Calculated properties

formula	symmetry	system	functional	depth of the N K edge's first peak under the conduction band by the Bethe-Salpeter equation [eV]	linear dichroism of the N K edge [Mb]
LiBe3NOF8	R3, #146	element: N	BSE on r²SCAN	9.7	11.12
wurtzite NH4F	-	element: N	BSE on r²SCAN	0.8	0.66
MgAl10N2O19	C2/m	element: N	BSE on r²SCAN	5.5	22.48